First-principles data

| Compound | Space group | Theory | Mean distance from the Rb site to its 5 nearest neighbours [Å] |
|---|---|---|---|
| monoclinic Cd₂BaRb₂O₄ | C2/m | DFT-HSE06 | 2.959 |